First-principles data

Formula  Symmetry  Method  Rate at which polar phonons scatter whichever carriers they scatter less [per ps]
PbSe4  P212121  HSE06  71.6